We ran DFT-LDA on Pb4S2SeTe (space group Pm) and found that its electron effective mass is 0.32 m_e.
We ran rev-vdW-DF2 on SnZrCs₄I₁₂ (space group R-3m) (ε_biax = +2.25% in the (11-20) plane, all other strains zero) and found that its electron effective mass is 0.51 m_e.
When InSc₇N₈ (space group C2/m) is calculated with DFT (PBE) (remark: doubtful), the electron effective mass is 0.28 m_e.
We ran r2SCAN meta-GGA on InAlSb2 (space group P3m1) (-1% uniaxial strain along [11-20]) and found that its electron effective mass is 0.08 m_e.
We ran optB86b-vdW on SnS₂O₆ (space group Pa-3) and found that its electron effective mass is 0.36 m_e.
When Cs2NaLaCl6 (space group P4/mmm) (at 6 GPa) is calculated with r2SCAN meta-GGA, the electron effective mass is 1.21 m_e.
When SnSrO₃ (space group R-3) (in the CdSnO₃ lattice) is calculated with DFT (PBEsol), the electron effective mass is 0.35 m_e.
We ran DFT (PBEsol) on SnGeSeS₃ (space group P1) (uniaxial strain ∥ [001]: -1.5%, transverse dimensions constant) and found that its electron effective mass is 0.28 m_e.
We ran DFT (PBE) on TiZrPb₂O₆ (space group P4mm) (uniaxial strain ε = -2% along [110]) and found that its electron effective mass is 0.94 m_e.
When ScKBr₄ (space group Cmmm) (shear strain of +4.5% between the [001] and [100] directions) is calculated with DFT-LDA (remark: doubtful), the electron effective mass is 1.42 m_e.
When AlGaP₂ (space group P3m1) (uniaxial strain ε = +1.6% along [0001]) is calculated with DFT (PBE), the electron effective mass is 0.29 m_e.
When 4H-SiC (-3.6% isotropic strain within the (0001) plane) is calculated with r2SCAN meta-GGA, the electron effective mass is 0.34 m_e. In the lab, unstrained SiC (4H, P63mc) shows an electron mass of 0.36 m_e (conductivity).